Crystal & Case & Method & Remark & Result \\
\hline
transition state for gas-phase ligand exchange between Rh(CH$_2$CHCH$_2$)$_3$ and AlH$_3$ to give RhH(CH$_2$CHCH$_2$)$_2$ and AlH$_2$(CH$_2$CHCH$_2$) & step 1 of 2 along the singlet reaction coordinate & ωB97X-D3(BJ) & - & Rh-C distance (bond that the reaction breaks) 2.26 Å; Rh-C Mayer bond order (bond that the reaction breaks) 1.05; Al-H distance (bond that the reaction breaks) 1.61 Å; Al-H Mayer bond order (bond that the reaction breaks) 0.79; Rh-H distance (bond that the reaction forms) 2.78 Å; Rh-H Mayer bond order (bond that the reaction forms) 0.11 \\
intermediate in the mechanism of Rh(SiH$_3$)(CO)$_2$ + CH$_3$CHCH$_2$ formation from Rh(CH$_2$CHCH$_2$)(CO)$_2$ + SiH$_4$ by vapor-phase silylation & singlet, containing the reactant's Rh–C bond and the product's Rh–Si bond but no other reacting bond & ωB97X-D3(BJ) & - & Rh-C distance (bond that the reaction breaks) 2.15 Å; Rh-C Mayer bond order (bond that the reaction breaks) 1.52; H-Si distance (bond that the reaction breaks) 2.33 Å; H-Si Mayer bond order (bond that the reaction breaks) 0.12; Rh-Si distance (bond that the reaction forms) 2.34 Å; Rh-Si Mayer bond order (bond that the reaction forms) 0.83 \\
the gas-phase ligand exchange Rh(CH2CHCH2)(CO)2 + Zn(C2H5)2 → Rh(C2H5)(CO)2 + Zn(CH2CHCH2)(C2H5) & - & ωB97X-D3(BJ) & - & Rh-C distance (reacting bond in the first reactant) 2.17 Å; Rh-C Mayer bond order (reacting bond in the first reactant) 1.51; Hirshfeld charge on the Rh in the first reactant 0.16 e; Zn-C distance (reacting bond in the second reactant) 1.96 Å; Zn-C Mayer bond order (reacting bond in the second reactant) 0.97; Hirshfeld charge on the Zn in the second reactant 0.48 e \\
gaseous Rh(CO)(PF3)⁺ & singlet, cation of: carbonyl(trifluorophosphine)rhodium & ωB97X-D3(BJ) & - & Rh-C distance 1.841 Å; Rh-P distance 2.134 Å; C-Rh-P angle 86 degrees \\
the product complex of the gas-phase ligand exchange RhCp(CO)2 + AlH3 → RhH(CO)2 + AlH2Cp & singlet & ωB97X-D3(BJ) & - & Rh-C distance (bond that the reaction breaks) 3.74 Å; Rh-C Mayer bond order (bond that the reaction breaks) 0.00; Al-H distance (bond that the reaction breaks) 1.84 Å; Al-H Mayer bond order (bond that the reaction breaks) 0.39; Rh-H distance (bond that the reaction forms) 1.67 Å; Rh-H Mayer bond order (bond that the reaction forms) 0.50 \\
transition state for gas-phase ligand exchange between Rh(CH$_2$CHCH$_2$)(CO)$_2$ and SiH$_2$Cl$_2$ to give RhCl(CO)$_2$ and SiH$_2$ClCH$_2$CHCH$_2$ & step 1 of 2 along the singlet reaction coordinate & ωB97X-D3(BJ) & - & Rh-C distance (bond that the reaction breaks) 2.12 Å; Rh-C Mayer bond order (bond that the reaction breaks) 1.96; Si-Cl distance (bond that the reaction breaks) 2.18 Å; Si-Cl Mayer bond order (bond that the reaction breaks) 0.83; Rh-Cl distance (bond that the reaction forms) 2.45 Å; Rh-Cl Mayer bond order (bond that the reaction forms) 0.47 \\
an intermediate of the gas-phase ligand exchange Rh(cod)Cp + AlCl3 → Rh(cod)Cl + AlCpCl2 & singlet, with both the old and the new bonds; cod: 1,5-cyclooctadiene & ωB97X-D3(BJ) & - & Rh-C distance (bond that the reaction breaks) 2.38 Å; Rh-C Mayer bond order (bond that the reaction breaks) 0.64; Al-Cl distance (bond that the reaction breaks) 2.20 Å; Al-Cl Mayer bond order (bond that the reaction breaks) 0.75; Rh-Cl distance (bond that the reaction forms) 2.42 Å; Rh-Cl Mayer bond order (bond that the reaction forms) 0.50 \\
gaseous Rh(CO)(PF3) & name: carbonyl(trifluorophosphine)rhodium & ωB97X-D3(BJ) & - & Rh-C distance 1.878 Å; Rh-P distance 2.141 Å; C-Rh-P angle 98 degrees \\
reactant complex of the gas-phase ligand exchange Rh(CH2CHCHCH2)Cp + Al(CH3)3 → Rh(CH2CHCHCH2)(CH3) + Al(CH3)2Cp & singlet state & ωB97X-D3(BJ) & - & Rh-C distance (bond that the reaction breaks) 2.19 Å; Rh-C Mayer bond order (bond that the reaction breaks) 2.10; Al-C distance (bond that the reaction breaks) 1.98 Å; Al-C Mayer bond order (bond that the reaction breaks) 1.06; Rh-C distance (bond that the reaction forms) 3.75 Å; Rh-C Mayer bond order (bond that the reaction forms) 0.00 \\
bimolecular gas-phase exchange RhF$_6$ + Al(CH$_3$)$_3$ → Rh(CH$_3$)F$_5$ + Al(CH$_3$)$_2$F & - & ωB97X-D3(BJ) & a species has a lower, rearranged form; a species is a high-lying quartet, not what would really form & Rh-C distance (new bond in the first product) 2.12 Å; Rh-C Mayer bond order (new bond in the first product) 0.80; Hirshfeld charge on the Rh in the first product 0.90 e \\
the gas-phase protolysis Rh(C2H4)2Cp + HCOOH → Rh(C2H4)2(HCOO) + CpH & - & ωB97X-D3(BJ) & - & Rh-C distance (reacting bond in the first reactant) 2.20 Å; Rh-C Mayer bond order (reacting bond in the first reactant) 1.83; Hirshfeld charge on the Rh in the first reactant 0.37 e; H-O distance (reacting bond in the second reactant) 0.97 Å; H-O Mayer bond order (reacting bond in the second reactant) 0.95 \\
bimolecular gas-phase exchange Rh(CH$_2$CHCH$_2$)$_3$ + BCl$_3$ → Rh(CH$_2$CHCH$_2$)$_2$Cl + BCl$_2$CH$_2$CHCH$_2$ & - & ωB97X-D3(BJ) & - & Rh-C distance (reacting bond in the first reactant) 2.13 Å; Rh-C Mayer bond order (reacting bond in the first reactant) 1.77; Hirshfeld charge on the Rh in the first reactant 0.39 e; B-Cl distance (reacting bond in the second reactant) 1.74 Å; B-Cl Mayer bond order (reacting bond in the second reactant) 1.33; Hirshfeld charge on the B in the second reactant 0.16 e \\
transition state of the gas-phase protolysis Rh(cod)Cp + HCl → Rh(cod)Cl + CpH & singlet path; cod: 1,5-cyclooctadiene & ωB97X-D3(BJ) & - & Rh-C distance (breaking bond) 2.23 Å; Rh-C Mayer bond order (breaking bond) 1.82; H-Cl distance (breaking bond) 1.89 Å; H-Cl Mayer bond order (breaking bond) 0.30; Rh-Cl distance (forming bond) 3.52 Å; Rh-Cl Mayer bond order (forming bond) 0.15 \\
bimolecular gas-phase exchange Rh(CH$_2$CHCH$_2$)$_3$ + Al(CH$_3$)$_3$ → Rh(CH$_2$CHCH$_2$)$_2$(CH$_3$) + Al(CH$_2$CHCH$_2$)(CH$_3$)$_2$ & - & ωB97X-D3(BJ) & - & Rh-C distance (new bond in the first product) 2.03 Å; Rh-C Mayer bond order (new bond in the first product) 0.98; Hirshfeld charge on the Rh in the first product 0.36 e; Al-C distance (new bond in the second product) 2.00 Å; Al-C Mayer bond order (new bond in the second product) 1.48; Hirshfeld charge on the Al in the second product 0.49 e \\
gas-phase protolysis Rh(cod)Cp + HCOOH → Rh(HCOO)(cod) + CpH & cod: 1,5-cyclooctadiene & ωB97X-D3(BJ) & - & Rh-C distance (reacting bond in the first reactant) 2.22 Å; Rh-C Mayer bond order (reacting bond in the first reactant) 1.81; Hirshfeld charge on the Rh in the first reactant 0.35 e; H-O distance (reacting bond in the second reactant) 0.97 Å; H-O Mayer bond order (reacting bond in the second reactant) 0.95 \\
gas-phase protolysis RhCp(CO)2 + HCOOH → Rh(HCOO)(CO)2 + CpH & - & ωB97X-D3(BJ) & - & Rh-C distance (reacting bond in the first reactant) 2.23 Å; Rh-C Mayer bond order (reacting bond in the first reactant) 1.68; Hirshfeld charge on the Rh in the first reactant 0.21 e; H-O distance (reacting bond in the second reactant) 0.97 Å; H-O Mayer bond order (reacting bond in the second reactant) 0.95 \\
protolytic elimination of CH$_3$CHCH$_2$ from Rh(CH$_2$CHCH$_2$)$_3$ + N$_2$H$_4$ to form Rh(CH$_2$CHCH$_2$)$_2$(NH$_2$NH) in the gas phase & - & ωB97X-D3(BJ) & - & Rh-C distance (reacting bond in the first reactant) 2.13 Å; Rh-C Mayer bond order (reacting bond in the first reactant) 1.77; Hirshfeld charge on the Rh in the first reactant 0.39 e; H-N distance (reacting bond in the second reactant) 1.02 Å; H-N Mayer bond order (reacting bond in the second reactant) 0.99 \\
gaseous Rh(CO)⁻ & singlet, anion of: carbonylrhodium & ωB97X-D3(BJ) & - & Rh-C distance 1.723 Å \\
gaseous Rh(C2H4)2⁺ & singlet, cation of: bis(ethylene)rhodium & ωB97X-D3(BJ) & a ground state's spin is unsure & Rh-C distance (center to ligand) 2.064 Å; C2H4-Rh-C2H4 angle 99 degrees \\
the gas-phase ligand exchange RhCp(CO)2 + Al(CH3)3 → Rh(CH3)(CO)2 + Al(CH3)2Cp & - & ωB97X-D3(BJ) & - & Rh-C distance (reacting bond in the first reactant) 2.23 Å; Rh-C Mayer bond order (reacting bond in the first reactant) 1.68; Hirshfeld charge on the Rh in the first reactant 0.21 e; Al-C distance (reacting bond in the second reactant) 1.96 Å; Al-C Mayer bond order (reacting bond in the second reactant) 1.05; Hirshfeld charge on the Al in the second reactant 0.59 e \\
gaseous Rh(CNMe)⁻ & singlet, anion of: (methyl isocyanide)rhodium & ωB97X-D3(BJ) & - & Rh-C distance (center to ligand) 1.719 Å \\
intermediate of the gas-phase ligand exchange Rh(C2H4)2Cp + AlCl3 → Rh(C2H4)2Cl + AlCpCl2 & in the singlet state, with the new bonds and those yet to be cleaved & ωB97X-D3(BJ) & - & Rh-C distance (bond that the reaction breaks) 2.39 Å; Rh-C Mayer bond order (bond that the reaction breaks) 0.60; Al-Cl distance (bond that the reaction breaks) 2.20 Å; Al-Cl Mayer bond order (bond that the reaction breaks) 0.75; Rh-Cl distance (bond that the reaction forms) 2.42 Å; Rh-Cl Mayer bond order (bond that the reaction forms) 0.48 \\
product complex of the gas-phase protolysis Rh(C2H4)2Cp + N2H4 → Rh(NH2NH)(C2H4)2 + CpH & singlet state & ωB97X-D3(BJ) & - & Rh-C distance (bond that the reaction breaks) 2.18 Å; Rh-C Mayer bond order (bond that the reaction breaks) 1.18; H-N distance (bond that the reaction breaks) 2.83 Å; H-N Mayer bond order (bond that the reaction breaks) 0.00; Rh-N distance (bond that the reaction forms) 2.01 Å; Rh-N Mayer bond order (bond that the reaction forms) 1.22 \\
gas-phase ligand exchange Rh(C2H4)2(acac) + Al(CH3)3 → Rh(C2H4)2(CH3) + Al(acac)(CH3)2 & acac: acetylacetonate & ωB97X-D3(BJ) & - & Rh-C distance (new bond in the first product) 1.97 Å; Rh-C Mayer bond order (new bond in the first product) 1.10; Hirshfeld charge on the Rh in the first product 0.35 e; Al-O distance (new bond in the second product) 1.85 Å; Al-O Mayer bond order (new bond in the second product) 1.34; Hirshfeld charge on the Al in the second product 0.50 e \\
gaseous Rh(C2H4) & name: (ethylene)rhodium & ωB97X-D3(BJ) & - & Rh-C distance (center to ligand) 2.064 Å \\
reactant complex (RC) for the ligand-exchange reaction Rh(CH$_2$CHCH$_2$)(CO)$_2$ + Al(CH$_3$)$_3$ → Rh(CH$_3$)(CO)$_2$ + Al(CH$_2$CHCH$_2$)(CH$_3$)$_2$ in the gas phase & singlet state & ωB97X-D3(BJ) & - & Rh-C distance (bond that the reaction breaks) 2.16 Å; Rh-C Mayer bond order (bond that the reaction breaks) 1.68; Al-C distance (bond that the reaction breaks) 1.98 Å; Al-C Mayer bond order (bond that the reaction breaks) 1.06; Rh-C distance (bond that the reaction forms) 3.55 Å; Rh-C Mayer bond order (bond that the reaction forms) 0.00 \\
transition state of the gas-phase silylation Rh(EtCp)(CO)2 + SiH4 → Rh(SiH3)(CO)2 + EtCpH & singlet path; EtCpH: 1-ethylcyclopentadiene & ωB97X-D3(BJ) & - & Rh-C distance (breaking bond) 2.17 Å; Rh-C Mayer bond order (breaking bond) 0.85; H-Si distance (breaking bond) 2.16 Å; H-Si Mayer bond order (breaking bond) 0.17; Rh-Si distance (forming bond) 2.38 Å; Rh-Si Mayer bond order (forming bond) 0.77 \\
the gas-phase ligand exchange Rh(CH2CHCH2)(CO)2 + SiH3N(CH3)2 → Rh(N(CH3)2)(CO)2 + SiH3CH2CHCH2 & - & ωB97X-D3(BJ) & - & Rh-C distance (reacting bond in the first reactant) 2.17 Å; Rh-C Mayer bond order (reacting bond in the first reactant) 1.51; Hirshfeld charge on the Rh in the first reactant 0.16 e; Si-N distance (reacting bond in the second reactant) 1.72 Å; Si-N Mayer bond order (reacting bond in the second reactant) 1.11; Hirshfeld charge on the Si in the second reactant 0.34 e \\
product complex of the gas-phase protolysis RhCp(CO)2 + CH3OH → Rh(CH3O)(CO)2 + CpH & singlet state & ωB97X-D3(BJ) & - & Rh-C distance (bond that the reaction breaks) 2.33 Å; Rh-C Mayer bond order (bond that the reaction breaks) 0.70; H-O distance (bond that the reaction breaks) 4.61 Å; H-O Mayer bond order (bond that the reaction breaks) 0.00; Rh-O distance (bond that the reaction forms) 1.96 Å; Rh-O Mayer bond order (bond that the reaction forms) 0.60 \\
the transition state of the gas-phase protolysis Rh(CH2CHCH2)3 + HCl → Rh(CH2CHCH2)2Cl + CH3CHCH2 & singlet path & ωB97X-D3(BJ) & - & Rh-C distance (breaking bond) 2.13 Å; Rh-C Mayer bond order (breaking bond) 1.47; H-Cl distance (breaking bond) 1.69 Å; H-Cl Mayer bond order (breaking bond) 0.44; Rh-Cl distance (forming bond) 3.65 Å; Rh-Cl Mayer bond order (forming bond) 0.08 \\
gas-phase Rh(CH$_2$CHCH$_2$)$_3$ + SiHCl$_3$ silylation product complex before separation into Rh(CH$_2$CHCH$_2$)$_2$(SiCl$_3$) and CH$_3$CHCH$_2$ & singlet state & ωB97X-D3(BJ) & - & Rh-C distance (bond that the reaction breaks) 2.24 Å; Rh-C Mayer bond order (bond that the reaction breaks) 1.05; H-Si distance (bond that the reaction breaks) 2.98 Å; H-Si Mayer bond order (bond that the reaction breaks) 0.00; Rh-Si distance (bond that the reaction forms) 2.29 Å; Rh-Si Mayer bond order (bond that the reaction forms) 0.88 \\
gaseous RhMeCl2⁻ & doublet, anion of: dichloro(methyl)rhodium & ωB97X-D3(BJ) & - & Rh-C distance 1.991 Å; Rh-Cl distance (center to ligand) 2.307 Å; smallest C-Rh-Cl angle 93 degrees; largest C-Rh-Cl angle 94 degrees; Cl-Rh-Cl angle 172 degrees \\